r²SCAN predicts that ordered MgTe$_{0.5}$Se$_{0.5}$ [P$\bar{4}$m2] has a volume of 29.9 Å^3/atom.